First-principles data

Formula & Symmetry & Method & Density of states within about 0.2 eV of the Fermi level [states/eV per atom] \\
\hline
orthorhombic CSiW3 & Cmcm, no. 63 & HSE06 & 0.514 \\